Calculated properties

ωB97M-V//ωB97X-D3(BJ) predicts that gaseous NiCp (name: (cyclopentadienyl)nickel) (remark: a ground state's spin is unsure) has a negative-ion energy change on relaxing from the neutral's geometry of -0.05 eV.